formula	space group	system	theory	remark	result
Ba4SrO5	I4/m	-	SCAN+rVV10	doubtful	electron effective mass m* 0.51 mₑ
Mg2Ti2Ir2InAl	P-4m2	-1% biaxial strain in the (001) plane	DFT (PBEsol)	doubtful	electron effective mass m* 3.01 mₑ
monoclinic C<sub>10</sub>H<sub>4</sub>Br<sub>4</sub>N<sub>2</sub>	Cc, monoclinic	at 4 gigapascals	r2SCAN-L	-	electron effective mass m* 2.44 mₑ
half-Heusler MgCuSb	F-43m	-	PBEsol+D3(BJ)	-	mean density of states in a window of roughly ±0.2 eV centred on E<sub>F</sub> 0.132 states/eV per atom
NbWTi2Te8	Pmm2	-	MS0	-	mean density of states in a window of roughly ±0.4 eV centred on E<sub>F</sub> 0.454 states/eV per atom
hexagonal Y<sub>3</sub>FeMg<sub>5</sub>	P-62m, hexagonal	-	SevenNet-l3i5 (machine-learned potential)	not the ground state; doubtful: it relaxed to a cell whose proportions differ from the given one's by over 8%	lowest Γ-point phonon frequency excluding acoustic modes (imaginary reported as negative) 83.45 1/cm
monoclinic Mo<sub>4</sub>Rh<sub>8</sub>Co<sub>3</sub>Ni	Cm, monoclinic	-	MACE-MPA-0 (machine-learned potential)	-	formation energy per atom -0.15 eV/atom
cubic Cr<sub>3</sub>Co	Pm-3n, cubic	-	HSEsol	-	mean density of states in a window of roughly ±0.2 eV centred on E<sub>F</sub> 0.380 states/eV per atom; spin polarization near E<sub>F</sub> 40.79 %; maximum site-projected spin moment 1.883 μ_B